| Formula | Space group | System | Method | Work function [eV] |
|---|---|---|---|---|
| Mg5Pd6Si(021) | Cmmm | terminated by a half layer of Mg over Pd | r2SCAN | 3.71 |
| CoPt(001) | Pmma | terminated by Pt over Co | r2SCAN | 5.10 |
| BaZnSn2 | Cmcm | (001) surface, ending in BaZnSn2 over BaZnSn2 | r2SCAN | 3.55 |
| Ti6NbZn5(021) | Cmmm | terminated by a half layer of Ti over Zn, Ti and Zn | r2SCAN | 3.69 |